Computed values

hybrid DFT (HSE06) run on AgRa2ReS5O (I4mm) finished: theoretical bandgap = 0.00 eV
DFT (r2SCAN) run on Au6 Ge3 Sr2 (P31m), V_Au[0] (10-fold site), 33-atom cell finished: average outward breathing displacement of the defect's nearest neighbours = -0.097 Å, maximum change in position of a host atom = 0.201 Å
HISS run on Ag3 Al3 Cu1 (110) surface (I4mm), 10.5 Å film finished: theoretical bandgap = 0.00 eV
DFT (r2SCAN) run on Cu2ZnBr4 (I-42m), (101) surface, 5.0 Å film finished: ionisation energy = 5.59 eV
r2SCAN+SOC run on Ir2 Mg1 Mo1 (P4/mmm), Pt_Ir, 1 in 16 (remark: doubtful: it includes the strain energy of another functional's geometry) finished: energy of substitution = -0.54 eV
hybrid DFT (HSE06) run on In3 S2 Se2 (001) surface (C2/m), 13.3 Å film finished: theoretical bandgap = 0.00 eV
DFT-PBEsol run on Ga1 Mg1 Pd1 (P-62m) finished: lowest optical phonon frequency at Γ (imaginary shown as negative) = 88.53 cm⁻¹
HISS run on Co2 Ge3 O8 (100) surface (C2/m), 9.5 Å film finished: largest atomic spin magnetic moment = 2.681 μB
MACE-MPA-0 (machine-learned potential) run on Sb1 Sc1 Se2 Te1, V_Se[0] (next to 2 Sb and 1 Sc) in a sheet, 30-atom cell, from the pure elements finished: formation energy = 2.00 eV
DFT-PBEsol run on Ge1 Mn1 Nb2 (Ama2) finished: transverse acoustic velocity vT in polycrystalline form = 3.307 km s⁻¹, Debye temperature from elastic constants = 448.2 K
AM05 run on As1 In3 P1 Sb1 (P-4m2), Ge_In (next to 2 As and 2 P), 1 in 12 (remark: doubtful: it includes the strain energy of another functional's geometry) finished: energy of substitution = 0.90 eV
DFT (r2SCAN) run on Sc4FeRh3 (I4/mmm), neutral Rh vacancy (site 1 of 2), 32-atom cell, from the pure elements finished: formation energy = 3.18 eV
DFT (r2SCAN) run on Hf1 Ir2 Y1 (P4/mmm), Na_Hf, 1 in 8 finished: unit cell dimension a = 3.222 Å, lattice parameter c = 7.132 Å, avg. dopant–NN distance (8 neighbors) = 2.865 Å, atomic volume change ΔΩ/Ω0 = -0.776 %
DFT-PBEsol run on Na2Li2SrP2 (R-3m), (11-20) surface, 8.8 Å film finished: ionisation energy = 3.44 eV
hybrid DFT (HSE06) run on Ca3 S1 Te2 (11-20) surface (P-3m1), 4.3 Å film finished: theoretical bandgap = 3.11 eV
HSEsol run on Rh8 Sn1 (001) surface (I4/mmm), 3.8 Å film finished: theoretical bandgap = 0.00 eV
PET-MAD-S 1.6 (machine-learned potential) run on F6 Ga1 In1 (R-3) finished: lowest optical phonon frequency at Γ (imaginary shown as negative) = 137.5 cm⁻¹
DFT (r2SCAN) run on monoclinic barium iridate (C2/m), Cu_Ir (site 2 of 4), 1 in 6 finished: unit cell dimension a = 10.00 Å, cell parameter along the b axis = 5.746 Å, lattice parameter c = 15.09 Å, avg. dopant–NN distance (6 neighbors) = 2.067 Å, atomic volume change ΔΩ/Ω0 = -1.016 %
DFT (LDA) run on Y3ScO6 (R-3), In substituting for Y, 1 in 12 (remark: doubtful: it includes the strain energy of another functional's geometry) finished: energy of substitution = 5.70 eV
DFT (r2SCAN) run on As1 La2 Te1 (P4/mmm), Te_As[0], 32-atom cell finished: average outward breathing displacement of the defect's nearest neighbours = 0.151 Å, maximum change in position of a host atom = 0.164 Å
DD-r2SCANH run on BiGaO3 (Pcca) finished: theoretical widest DOS gap near the Fermi level EF = 3.828 eV, theoretical HOMO-LUMO energy gap ΔEHL = 3.828 eV
DFT-PBEsol run on SrRhSn (P4/nmm), neutral Rh vacancy, 24-atom cell, from the pure elements finished: formation energy = 1.02 eV
DFT (r2SCAN) run on Pt2 Rh1 Zn1 (I4/mmm), Pt_Zn[0], 32-atom cell finished: density of electronic states g(E) within roughly 0.4 eV on either side of the Fermi level = 0.779 states/eV per atom, spin polarization near the Fermi level = 8.63 %, net μ_spin per cell = 9.924 μB, largest atomic spin magnetic moment = 0.830 μB
DFT (LDA) run on Ca1 Ge2 Pd1 Pt1 (100) surface (I-4m2), 8.6 Å film finished: density of electronic states g(E) within roughly 0.2 eV on either side of the Fermi level = 0.517 states/eV per atom
DFT (LDA) run on grattarolaite (Fe3PO7) (R3m), F_O (3-fold site), 7.14% F (remark: not the ground state) finished: net μ_spin per cell = 29 μB, largest atomic spin magnetic moment = 4.136 μB
DFT (r2SCAN) run on α-copper indium diselenide, Tl_In, 1 in 8 finished: theoretical HOMO-LUMO energy gap ΔEHL = 0.000 eV
r2SCAN+D4 run on F5 K4 Rb1 (110) surface (C2/m), 10.8 Å film finished: surface energy σ = 0.56 J m-2
GW (G₀W₀@r2SCAN) run on Bi1 In3 S6 (P21/m) finished: theoretical bandgap = 2.49 eV
MS1 run on Ba3NF3 (P21/m), Se substituting for N, 1 in 4 finished: net μ_spin per cell = 0.997 μB, largest atomic spin magnetic moment = 0.027 μB
DFT-PBEsol run on Co2 Fe1 Ge1 Si1 (Pmma) finished: volumetric mass density = 7.691 g/cm3, average nearest-neighbour interatomic distance = 2.344 Å, unit cell dimension a = 4.827 Å, cell parameter along the b axis = 3.774 Å, lattice parameter c = 6.505 Å, avg. distance from Ge to its 6 NNs = 2.365 Å
HISS run on Fe1 Li1 O3 (P1), Co_Fe (site 2 of 2), 1 in 6 (remark: not the ground state) finished: theoretical widest DOS gap near the Fermi level EF = 2.096 eV, theoretical HOMO-LUMO energy gap ΔEHL = 2.096 eV, net μ_spin per cell = 17 μB, largest atomic spin magnetic moment = 2.763 μB
DFT (r2SCAN) run on YIrGa (Pnma), (001) surface, 11.5 Å film finished: average nearest-neighbour interatomic distance = 2.628 Å, film thickness (nucleus to nucleus) = 10.40 Å, minimum atomic pair distance r_min = 2.524 Å